First-principles data

DFT-PBE run on In2GaAlO6 [No. 187], neutral In vacancy, simulation box of 30 atoms finished: mean outward NN displacement Δr around the defect = 0.247 Å, maximum host-atom displacement = 0.262 Å